First-principles data

* Al3GaSc2N6 (space group P-1, no. 2): DFT-HSE06 (remark: doubtful: it includes the strain energy of another functional's geometry) energy relative to the C2/m ordering with 57% unlike pairs -24.59 meV/atom